First-principles data

Crystal & Space group & System & Theory & Remark & Result \\
\hline
Fe3MnSi4 & R3 & double counting: fixed, kelvin: 600 & r²SCAN+DMFT at 600 K with a fixed double counting, paramagnetic & - & charge gap of the paramagnetic DMFT solution 0.0 eV \\
trigonal K1.5Na0.5SeO4 & - & - & r²SCAN+rVV10 & - & adhesion energy per unit area on Ag(001) calculated with r2SCAN+rVV10 0.44 J m-2; r2SCAN+rVV10 interfacial energy with Ag(001) 1.29 J m-2; wetting ratio Wad/2γ with Ag(001) (r²SCAN+rVV10) 0.17 \\
cubic ZnGa2O4 (100) deposited on cubic C (100) & - & - & r²SCAN+rVV10 & - & shortest interfacial contact distance 1.22 Å \\
Fd-3m Si(100) on I4/mmm K2UO4(001) & - & - & r²SCAN+rVV10 & - & ideal work of separation (W_sep) 0.581 J m-2; shortest interfacial contact distance 1.67 Å; dipole potential step across the interface 2.74 eV \\
C11b TaNi2 (110) deposited on rhombohedral ZrCl2 (0001) & - & - & r²SCAN+rVV10 & this method failed a lab check: work of separation & ideal work of separation (W_sep) 0.398 J m-2 \\
tetragonal ZnSnP2 (101)/hexagonal MoSe2 (0001) heterointerface & - & - & r²SCAN+rVV10 with HSE06 band edges & - & valence band step from the substrate to the film -0.172 eV; conduction band step from the substrate to the film 0.144 eV \\
NiSi/Ga2AsSb (001) interface & - & - & r²SCAN with HSE06 band edges & this method failed a lab check: a barrier's change between two contacts on one III–V crystal; this method failed a lab check: a barrier's change between two nitrides or other such compounds on Si or Ge & n-type barrier height 0.132 eV; p-type barrier height 0.280 eV \\
B1 MgO (100) deposited on cubic IrP3 (100) & - & - & r²SCAN+rVV10 & - & ideal work of separation (W_sep) 0.393 J m-2; shortest interfacial contact distance 2.99 Å; dipole potential step across the interface -0.508 eV \\